thermal Mo ALD on Mo(111) with Mo((CH<sub>3</sub>)<sub>3</sub>CN)2(N(CH<sub>3</sub>)<sub>2</sub>)2 as the precursor and then Si<sub>2</sub>H<sub>6</sub> as the co-reactant, doses: 10 Pa for 2 s then 100 Pa for 10 s, with 5 s purges | a mean-field microkinetic model on optB88-vdW//rev-vdW-DF2 (worse than guessing on published processes) (remark: this model missed its lab check; the model has no sink for the precursor's carbon, so any that stays limits growth; no growth of Mo, with solid Si3N4 favoured; that may be false, as this functional puts deposition too far uphill) | net Mo growth per cycle at 100 °C: 0.00 atoms/nm² | net Mo growth per cycle at 200 °C: 0.0069 atoms/nm²
thermal ALD of MoSi2 on Si-terminated hexagonal MoSi2(10-11) from MoH2Cp2, then SiHCl3, then H2, doses: 10 Pa for 2 s then 100 Pa for 10 s then 100 Pa for 10 s, with 5 s purges | a mean-field microkinetic model on rev-vdW-DF2 (worse than guessing on published processes) (remark: this model missed its lab check; growth from the precursor alone may be false; the model has no sink for the precursor's carbon, so any that stays limits growth; some by-products' volatility is assumed; no growth of MoSi2, with solid C favoured; that may be false, as this functional puts deposition too far uphill) | net Mo growth per cycle at 200 °C: 0.00 atoms/nm² | net Si growth per cycle at 200 °C: 0.013 atoms/nm² | net Mo growth per cycle at 300 °C: 0.00 atoms/nm² | net Si growth per cycle at 300 °C: 0.00 atoms/nm²
Mo<sub>5</sub>Si<sub>3</sub> thermal ALD with alternating MoCl<sub>4</sub> and Si<sub>2</sub>H<sub>6</sub> pulses, MoCl<sub>4</sub> first, on Si-terminated Mo<sub>5</sub>Si<sub>3</sub>(110), doses: 10 Pa for 2 s then 100 Pa for 10 s, with 5 s purges | a mean-field microkinetic model on rev-vdW-DF2 (worse than guessing on published processes) (remark: this model missed its lab check; some by-products' volatility is assumed; self-limited growth, off the film's composition; the outcome rests on a by-product's vapour pressure, which is very unsure) | net Mo growth per cycle at 400 °C: 7.8 atoms/nm² | net Si growth per cycle at 400 °C: 16 atoms/nm²